{"compound": "MgZnSeTe", "space_group": "No. 25", "system": "+1.5% (001) biaxial strain", "method": "DFT-PBEsol", "longest Se–neighbour distance in the first coordination sphere [angstrom]": 2.585, "ε_⊥ (normal to the (001) plane) [%]": -1.919}